{"compound": "Co_Al at the Σ5 (210)[001] STGB of CsCl-type RuAl", "system": "Al substitutional site, 1.0 Å off the boundary plane, 1 solute/1.19 nm²", "method": "r2SCAN", "remark": "not checked against measurements", "segregation energy from a substitutional site in bulk RuAl (negative if bound) [eV]": -0.02}
{"compound": "P on the Ru site at the coincidence interface between RuAl(110) and Si-terminated 3C-SiC(111)", "system": "solute coverage 1 atom per 1.64 nm², 13:20 coincidence cell, 16.1° rotation, SiC strained 0.8% and -1.3%", "method": "PBEsol", "remark": "not checked against measurements; an idealized interface, with no sites tried inside the SiC", "segregation energy from a substitutional site in bulk RuAl (negative if bound) (most stable site) [eV]": -0.90}
{"compound": "Co substituting for Ru at the coincidence interface of RuAl(110) with Ti-terminated TiN(111)", "system": "solute coverage 1 atom per 1.64 nm², 13:21 coincidence cell, 11.3° rotation, TiN strained 1.7% and -1.2%", "method": "r2SCAN", "remark": "not checked against measurements; an idealized interface, with no sites tried inside the TiN", "segregation energy from a substitutional site in bulk RuAl (negative if bound) (most stable site) [eV]": -0.08}
{"compound": "W in place of Ru at the RuAl(110) / TaN(0001) (WC-type, Ta-terminated) coincidence interface", "system": "substituting at the Ru site of greatest compression, areal density one solute per 1.51 nm², 6:10 cell matching, rotation angle 24.7°, TaN in-plane strains of 1.6% and -0.5%", "method": "r2SCAN", "remark": "not checked against measurements; an idealized interface, with no sites tried inside the TaN", "segregation energy from a substitutional site in bulk RuAl (negative if bound) [eV]": 0.41}
{"compound": "Ti replacing Ru at the coincidence interface of RuAl(110) with O-terminated α-quartz SiO2(0001)", "system": "substitution at the most open Ru site, coverage one solute per 1.26 nm², 10 and 6 surface cells matched, relative rotation 0°, SiO2 strained 1.1% and -1%", "method": "r2SCAN", "remark": "not checked against measurements; an idealized interface, with no sites tried inside the SiO2; the partner has distorted; may not be fully relaxed; the host has moments that may be an artifact; the interface was relaxed in a higher electronic state", "segregation energy from a substitutional site in bulk RuAl (negative if bound) [eV]": -1.55}
{"compound": "Al-for-Ru substitution at the coincidence-type interphase boundary between (110)-oriented RuAl and (0001)-oriented Ti", "system": "antisite density one per 1.26 nm², 10:18 coincidence cell, 5.3° rotation, Ti strained by -2.2% and -4.2%", "method": "PBEsol", "remark": "not checked against measurements; an idealized interface, with no sites tried inside the Ti; a lower structure may exist; a lower, rearranged form isn't counted", "segregation energy from a substitutional site in bulk RuAl (negative if bound) (most stable site) [eV]": 0.18}